First-principles data

According to r2SCAN meta-GGA, RbMg4P3 [P4/mmm] has an E_form of -0.79 eV per atom.